Calculated properties

Formula	System	Theory	Remark	Stretched C-O bond length in the TS geometry (bond breaking) [Å]	TS imaginary mode frequency with a frozen slab (absolute value) [1/cm]	net charge on the adsorbate at the saddle point (Bader partitioning) [e]	ZPE difference between transition state and initial state [eV]
the reaction HCOOH* → HCO* + OH* on Rh(111) precovered with 9.9 F per nm²	1.01 nm² cell	rev-vdW-DF2	the layer rearranges into a higher form than its reference, and a lower one may exist	2.23	195	-0.06	-0.10
dissociation of adsorbed CHC(O)CCHO into adsorbed CHCC(CH)O and O on Ir(100)	-	rev-vdW-DF2	the barrier may be too low, as DFT didn't follow the whole path	2.22	190	-1.18	-0.08